Simulation summary

Sn$_4$GeSe$_{10}$ (space group P$\bar{3}$m1), tin-site indium (site 2 of 2), substituted fraction x = 1/12 / mBEEF (remark: doubtful: it includes the strain energy of another functional's geometry) / substitution energy 0.57 eV
Li2Ti3O7 (space group P21/m), In substituting for Ti (site 3 of 3), 1 in 12 / r²SCAN / substitution energy 7.21 eV
V$_6$WSi (space group Pm$\bar{3}$), vanadium-site molybdenum, substituted fraction x = 1/24 / HSE / substitution energy 0.10 eV
CdHg$_2$S$_2$Se (space group Cmc2$_1$), selenium-site chlorine, substituted fraction x = 1/6 / PBEsol+D3(BJ) (remark: doubtful: it includes the strain energy of another functional's geometry) / substitution energy -0.09 eV